First-principles data

r²SCAN predicts that NbO(AsO4) [P4/n] has a number of electrons in occupied 2p states per O atom of 4.9 and a band center ε_2p − E_VBM of occupied O states of -2.27 eV. r²SCAN predicts that NaPrGeS4 [P2_1/m] has a number of electrons in occupied 5d states per Pr atom of 1.7, a number of electrons in occupied 4s states per Ge atom of 1.1, a band center ε_4s − E_VBM of occupied Ge states of -9.98 eV, a number of electrons in occupied 4p states per Ge atom of 2.2, a number of electrons in occupied 3p states per S atom of 4.7 and a band center ε_3p − E_VBM of occupied S states of -1.96 eV. r²SCAN predicts that Y2RuPt3Al4 [P-4m2] has a number of electrons in occupied 4d states per Y atom of 1.9, an occupied Y 4d band center relative to the Fermi level of -2.68 eV, a number of electrons in occupied 4d states per Ru atom of 7.6, an occupied Ru 4d band center relative to the Fermi level of -2.05 eV, a number of electrons in occupied 5d states per Pt atom of 9.0 and an occupied Pt 5d band center relative to the Fermi level of -4.08 eV. r2SCAN+U gives K2ScU3O11 [C2/c] a number of electrons in occupied 5f states per U atom of 2.4, a band center ε_5f − E_VBM of occupied U states of -2.86 eV, a number of electrons in occupied 2p states per O atom of 4.6 and a band center ε_2p − E_VBM of occupied O states of -3.42 eV.